First-principles data

bare molybdenum(110), reaction MoCp2H2 → C10H11Mo* + H* (by C-H scission; MoCp2H2 = bis(cyclopentadienyl)dihydridomolybdenum) at a full inhibitor layer of acetylacetone (enol) (bound by Hacac → C5H7O2* + ½ H2; 3.3 per nm²), 1.54 nm² periodic slab model | r²SCAN+rVV10 (remark: not checked against measurements; a higher saddle may lie on the way) | transition-state energy (relative to the separated reactants) 3.23 eV | activation barrier (from the adsorbed state) 3.84 eV | shift of the transition-state energy by the inhibitor (inhibited less uninhibited surface, each at its best site) 6.33 eV
amorphous Si3N4 with 4.3 NH2 and 4.3 NH per nm², reaction [C2H3O2]* + Ru(EtCp)(dmpd) → dmpd* + [C2H3O2]Ru(EtCp) (Ru(EtCp)(dmpd) = (2,4-dimethylpentadienyl)(ethylcyclopentadienyl)ruthenium) at a full inhibitor layer of acetic acid (bound by AcOH + NH2* → C2H3O2* + NH3; 4.3 per nm²), less one molecule per cell,, 1.16 nm² cell | HSE06-D3(BJ)//r²SCAN+rVV10 (remark: not checked against measurements; from a constrained structure, not a true saddle; its edge-sharing tetrahedra may be unusually reactive; one patch of a glass that a learned potential made; the slab has a lower form) | transition-state energy (relative to the separated reactants) 4.19 eV | activation barrier (from the adsorbed state) 5.26 eV
bare tungsten(110), reaction Hf(NMe2)4 → C8H23HfN4* + H* (by C-H scission; Hf(NMe2)4 = tetrakis(dimethylamido)hafnium) at a full inhibitor layer of C6H6 (bound by C6H6 → C6H5* + ½ H2; 2.7 per nm²), 1.48 nm² periodic slab model | rev-vdW-DF2//r²SCAN+rVV10 (remark: not checked against measurements) | transition-state energy (relative to the separated reactants) 0.74 eV | activation barrier (from the adsorbed state) 1.54 eV | shift of the transition-state energy by the inhibitor (inhibited less uninhibited surface, each at its best site) 3.78 eV
bare Ru(0001), reaction Ru(tmm)(CO)3 → Ru(tmm)(CO)2* + CO* (Ru(tmm)(CO)3 = tricarbonyl(trimethylenemethane)ruthenium) at a full inhibitor layer of 1,2,4-triazole (bound by triazole → C2H3N3*; 3.8 per nm²), less one molecule per cell,, 1.57 nm² cell | r²SCAN+rVV10 (remark: not checked against measurements; the inhibitors move aside, over an unknown barrier; the top may be a constrained point on the way into the layer) | transition-state energy (relative to the separated reactants) -0.85 eV | shift of the transition-state energy by the inhibitor (inhibited less uninhibited surface, each at its best site) 3.09 eV
hydrogenated amorphous silicon carbide (a-SiC:H, 42 at.% H, Si40C44H60 cell), reaction Si-CH3 + H2O → Si-OH + CH4 of one molecule with one Si-CH3 bond, single typical site, bond length 1.89 Å, first shell of target Si: 4 C, of leaving C: 3 H and 1 Si, angles to the bond at C: 104°, 109°, 122° | PBE0-D3(BJ) on r²SCAN+rVV10 geometries (remark: barely checked against measurements; the glass is a bond-switching model; probably about 0.2 eV too low, to judge by coupled cluster on molecules) | transition-state energy (relative to the free gas and the empty glass) 2.11 eV | activation barrier (from the molecule's lowest state beside the bond) 2.48 eV
bare platinum(111), reaction MoCp2H2 → C10H11Mo* + H* (by C-H scission; MoCp2H2 = bis(cyclopentadienyl)dihydridomolybdenum), 1.07 nm² periodic slab model | r²SCAN+rVV10 (remark: this method missed its lab check on barriers; its electronic state is in doubt) | transition-state energy (relative to the separated reactants) -2.58 eV
amorphous MoO3 slab with a surface OH density of 4.1 per nm², modeling the native oxide on molybdenum, reaction [C2H3O2]* + Ru(tmm)(CO)3 → [C2H3O2]Ru(tmm)(CO)2* + CO (Ru(tmm)(CO)3 = tricarbonyl(trimethylenemethane)ruthenium) at a full inhibitor layer of acetic acid (bound by AcOH + OH* → C2H3O2* + H2O; 4.1 per nm²), less one molecule per cell,, 1.46 nm² periodic slab model | HSE06-D3(BJ)//r²SCAN+rVV10 (remark: not checked against measurements; a structure isn't fully relaxed; an unconfirmed saddle; one patch of a glass that a learned potential made; the reference layer relaxed to a lower form) | transition-state energy (relative to the separated reactants) 1.29 eV | activation barrier (from the adsorbed state) 1.87 eV
clean TiSi2(001) with the C54 structure, reaction MoO2Cl2 → MoO2Cl* + Cl* at a full inhibitor layer of butanal (bound by butanal → C4H7O* + H*; 3.8 per nm²), less one molecule per cell,, 1.57 nm² periodic slab model | rev-vdW-DF2//r²SCAN+rVV10 (remark: not checked against measurements; an unconfirmed saddle; the inhibitors move aside, over an unknown barrier; the slab has a lower form) | transition-state energy (relative to the separated reactants) -2.15 eV | activation barrier (from the adsorbed state) 0.83 eV
bare copper(111), reaction AlMe2(OiPr) → C5H12AlO* + H* (by C-H scission; AlMe2(OiPr) = isopropoxodimethylaluminium) at a full inhibitor layer of butanethiol (bound by BuSH → C4H9S* + ½ H2; 6.1 per nm²), 1.48 nm² periodic slab model | optB88-vdW//r²SCAN+rVV10 (remark: not checked against measurements; a surface atom is drawn up, over an unknown barrier; from a constrained structure, not a true saddle) | transition-state energy (relative to the separated reactants) 2.47 eV | activation barrier (from the adsorbed state) 3.00 eV | shift of the transition-state energy by the inhibitor (inhibited less uninhibited surface, each at its best site) 2.90 eV
amorphous Al2O3 surface with an OH density of 7.2 nm⁻², reaction [C2H3O2]* + MoOCl4 → Cl* + [C2H3O2]MoOCl3* at a full inhibitor layer of acetic acid (bound by AcOH + OH* → C2H3O2* + H2O; 5.4 per nm²), 1.11 nm² periodic slab model | r²SCAN+rVV10 (remark: not checked against measurements; an unconfirmed saddle; one patch of a glass that a learned potential made; other bonds change too; the reference layer relaxed to a lower form; the slab has a lower form) | transition-state energy (relative to the separated reactants) 1.08 eV | activation barrier (from the adsorbed state) 2.10 eV
amorphous SiO2 surface with an OH density of 4.1 nm⁻², reaction Mo(cht)(CO)3 → Mo(cht)(CO)2* + CO (Mo(cht)(CO)3 = tricarbonyl(cycloheptatriene)molybdenum) at a full inhibitor layer of bis(dimethylamino)dimethylsilane (bound by SiMe2(NMe2)2 + H* → SiC4H12N* + C2H7N; 2.1 per nm²), less one molecule per cell,, 1.45 nm² periodic slab model | rev-vdW-DF2//r²SCAN+rVV10 (remark: not checked against measurements; a lower path may exist; an unconfirmed saddle; one patch of a glass that a learned potential made; the reference layer relaxed to a lower form; the slab has a lower form) | transition-state energy (relative to the separated reactants) 1.18 eV | activation barrier (from the adsorbed state) 1.90 eV | shift of the transition-state energy by the inhibitor (inhibited less uninhibited surface, each at its best site) 0.35 eV
2×1-reconstructed Si(100) with both atoms of each dimer terminated by one H apiece, reaction Si-H* + Ru(EtCp)2 → Si-Ru(EtCp)* + EtCpH (Ru(EtCp)2 = bis(ethylcyclopentadienyl)ruthenium) at a full inhibitor layer of butylphosphonic acid (bound by BuPO3H2 + H* → PC4H10O3* + H2; 5.1 per nm²), 1.18 nm² periodic slab model | optB88-vdW//r²SCAN+rVV10 (remark: not checked against measurements; a surface atom is drawn up, over an unknown barrier; from a constrained structure, not a true saddle; its electronic state is in doubt; other bonds change too) | transition-state energy (relative to the separated reactants) 5.10 eV | activation barrier (from the adsorbed state) 5.94 eV